Crystal, Space group, Functional, Result
V3O4F2, P21, r2SCAN+U, magnetization 0.61 T
L21 Fe2TiGa, -, r²SCAN, magnetization 0.81 T; spin polarisation at the Fermi level -67 %
Sc11Mg9Co4, Cmmm, r²SCAN, magnetization 0.003 T; spin polarisation at the Fermi level 13 %
MnV2S4, C2/m, r²SCAN, magnetization 0.096 T
Fe2Ti3Sb(PO4)6, P1, r2SCAN+U, magnetization 0.23 T
Ba8RhPd2In, P2/m, r²SCAN, magnetization 0.016 T; spin polarisation at the Fermi level -12 %
Ni6RhGa, C2/m, r²SCAN, magnetization 0.53 T; spin polarisation at the Fermi level -62 %
CaEuPBr, R3m, r2SCAN+rVV10, magnetization 0.74 T; spin polarisation at the Fermi level 99 %
K2CeInCl8, P2/m, r2SCAN+U, magnetization 0.030 T
Ba6IrPt2Au, R3, r²SCAN, magnetization 0.012 T; spin polarisation at the Fermi level -33 %
Ba3V2S7, P63, r2SCAN+rVV10, magnetization 0.073 T
TlMgTiCl6, Cc, r2SCAN+U+rVV10, magnetization 0.047 T
KPuF6, P-31c, r²SCAN, magnetization 0.22 T
C12H16Cl2CuN4O8, P-1, r2SCAN+rVV10, magnetization 0.029 T
Sr2Rh5Cu12, R-3m, r²SCAN, magnetization 0.035 T; spin polarisation at the Fermi level -16 %
Cs3UCl8, P63mc, r2SCAN+U, magnetization 0.028 T